DFT results

Zr(CH3CH(CH2)CH3)I3 adsorbed on Al-terminated D023-ZrAl3(110) by rev-vdW-DF2 -> nearest surface Al distance from adsorbate Zr 2.91 Å, shortest Zr(adsorbate)–Zr(surface) bond length 3.02 Å, nearest surface Al distance from adsorbate C 2.20 Å, nearest surface Al distance from adsorbate I 2.74 Å, length of the Zr–C bond in the adsorbed state 2.48 Å, length of the Zr–H bond in the adsorbed state 2.21 Å